Simulation summary

| formula | symmetry | functional | volume [Å³/atom] |
|---|---|---|---|
| KH2F3 | C2/c, No. 15 | r²SCAN | 12 |